Computed values

polar orthorhombic (Pca21) HfO2 with Sn on 6.25% of the cation sites, (111) epitaxial film, biaxial strain of +2%, alloy modelled by one Hf30Sn2O64 SQS, spatially uniform switching via a tetragonal structure / r2SCAN+rVV10 (remark: not checked against measurements; the tetragonal structure is distorted) / ferroelectric switching energy barrier: 69.3 meV per formula unit / end-point energy difference of the switching path (final minus initial) at fixed dopant arrangement: 5.1 meV per formula unit / Psp (half the switching charge along c): 45.9 μC/cm² / spontaneous polarization in the film thickness direction: 26.2 μC/cm²
wurtzite BeO with Mg on 8.33% of the cation sites, stress-free, one quasi-random Be44Mg4O48 cell, lowest unconstrained path found for polarization reversal in 48 formula units / DFT-LDA (remark: not checked against measurements) / ferroelectric switching energy barrier: 50.0 meV per formula unit
wurtzite ZnO alloyed with Na and In at 25% and 25% of the cation sites, respectively, zero stress, single Zn24Na12In12O48 SQS, lowest-energy unconstrained switching path found, 48 f.u. reversed / HSE06 on r2SCAN+rVV10 geometries (remark: not checked against measurements) / ferroelectric switching energy barrier: 21.1 meV per formula unit
wurtzite AlN alloyed with Mg and Ti at 16.7% and 16.7% of the cation sites, respectively, +1% biaxially strained (0001) film, disorder represented by a single Al32Mg8Ti8N48 SQS, concerted polarization flip through the flat-layered hexagonal structure / r2SCAN meta-GGA (remark: not checked against measurements) / ferroelectric switching energy barrier: 195.1 meV per formula unit / end-point energy difference of the switching path (final minus initial) at fixed dopant arrangement: -1.2 meV per formula unit / Psp (half the switching charge along c): 119.0 μC/cm²
polar orthorhombic (Pca21) Hf0.5Zr0.5O2 with Y on 6.25% of the cation sites and Ta on 6.25% of the cation sites, (001) film at 0% biaxial strain, one quasi-random Hf14Zr14Y2Ta2O64 cell, uniform polarization reversal with oxygen crossing the cation planes, through Pbcm / HSE06 on r2SCAN+rVV10 geometries (remark: not checked against measurements) / ferroelectric switching energy barrier: 178.5 meV per formula unit
polar orthorhombic (Pca21) Hf0.25Zr0.75O2 with Ti on 6.25% of the cation sites, stress-free, one quasi-random Zr23Hf7Ti2O64 cell, uniform polarization reversal through the tetragonal structure / DFT-LDA (remark: not checked against measurements) / ferroelectric switching energy barrier: 45.1 meV per formula unit / end-point energy difference of the switching path (final minus initial) at fixed dopant arrangement: 2.4 meV per formula unit / Psp (half the switching charge along c): 57.0 μC/cm²
polar orthorhombic (Pca21) Hf0.25Zr0.75O2 with Sc on 6.25% of the cation sites and compensating vacancies on 1.56% of the O sites, stress-free, one quasi-random Zr23Hf7Sc2O63 cell, lowest unconstrained path found for polarization reversal in 32 formula units / r2SCAN meta-GGA (remark: not checked against measurements; its saddle is one of uniform reversal) / ferroelectric switching energy barrier: 33.4 meV per formula unit
polar orthorhombic (Pca21) HfO2 with Ba on 6.25% of the cation sites and compensating vacancies on 3.12% of the O sites, (001) thin film, in-plane biaxial strain +2%, one Hf30Ba2O62 quasirandom supercell, homogeneous ferroelectric switching along the Pbcm path in which O²⁻ penetrates the cation planes / r2SCAN meta-GGA (remark: not checked against measurements) / ferroelectric switching energy barrier: 160.2 meV per formula unit / end-point energy difference of the switching path (final minus initial) at fixed dopant arrangement: 0.0 meV per formula unit / Psp (half the switching charge along c): 68.3 μC/cm²
polar orthorhombic (Pca21) ZrO2 with Ca on 6.25% of the cation sites and compensating vacancies on 3.12% of the O sites, (001) thin film, in-plane biaxial strain +2%, one Zr30Ca2O62 quasirandom supercell, homogeneous ferroelectric switching along the Pbcm path in which O²⁻ penetrates the cation planes / HSE06 on r2SCAN+rVV10 geometries (remark: not checked against measurements; the polar phase is strongly distorted) / ferroelectric switching energy barrier: 180.7 meV per formula unit
wurtzite GaN alloyed with Li and Hf at 12.5% and 25% of the cation sites, respectively, zero stress, single Ga30Hf12Li6N48 SQS, lowest-energy unconstrained switching path found, 48 f.u. reversed / HSE06 on r2SCAN+rVV10 geometries (remark: not checked against measurements) / ferroelectric switching energy barrier: 62.0 meV per formula unit
Y/W co-substituted Pca2₁ HfO2 (Y on 6.25% of cation sites, W on 3.12% of cation sites), 0 GPa, one Hf29Y2WO64 quasirandom supercell, spatially uniform +P to −P switching, cross-plane oxygen motion through Pbcm / DFT (PBEsol) (remark: not checked against measurements) / ferroelectric switching energy barrier: 163.9 meV per formula unit / end-point energy difference of the switching path (final minus initial) at fixed dopant arrangement: 0.8 meV per formula unit / Psp (half the switching charge along c): 67.9 μC/cm²
polar orthorhombic (Pca21) HfO2 with Gd on 6.25% of the cation sites and compensating vacancies on 1.56% of the O sites, (111) film at +2% biaxial strain, one quasi-random Hf30Gd2O63 cell, lowest unconstrained path found for polarization reversal in 32 formula units / r2SCAN+rVV10 (remark: not checked against measurements) / ferroelectric switching energy barrier: 32.5 meV per formula unit
polar orthorhombic (Pca21) ZrO2 with Se on 6.25% of the anion sites, mechanically free Zr32O60Se4 cell, single-domain switching by way of Pbcm, oxygen traversing the cation layers / r2SCAN meta-GGA (remark: not checked against measurements) / ferroelectric switching energy barrier: 71.5 meV per formula unit / end-point energy difference of the switching path (final minus initial) at fixed dopant arrangement: -0.3 meV per formula unit / Psp (half the switching charge along c): 57.4 μC/cm²
Sc/V co-substituted Pca2₁ HfO2 (Sc on 3.12% of cation sites, V on 3.12% of cation sites), 0 GPa, one Hf30ScVO64 quasirandom supercell, spatially uniform +P to −P switching, cross-plane oxygen motion through Pbcm / HSE06 on r2SCAN+rVV10 geometries (remark: not checked against measurements) / ferroelectric switching energy barrier: 191.4 meV per formula unit
wurtzite-structure BeO with 4.17% of its cation sites occupied by Mg, zero stress, single Be46Mg2O48 SQS, lowest-energy unconstrained switching path found, 48 f.u. reversed / HSE06 on r2SCAN+rVV10 geometries (remark: not checked against measurements) / ferroelectric switching energy barrier: 46.0 meV per formula unit
wurtzite AlN alloyed with Li and V at 8.33% and 8.33% of the cation sites, respectively, stress-free, single Al40Li4V4N48 special quasirandom structure, collective polarization reversal through the hexagonal-BN-like intermediate / r2SCAN+rVV10 (remark: not checked against measurements; a structure has almost no gap, so the k-mesh may be too coarse) / ferroelectric switching energy barrier: 83.4 meV per formula unit / end-point energy difference of the switching path (final minus initial) at fixed dopant arrangement: -7.1 meV per formula unit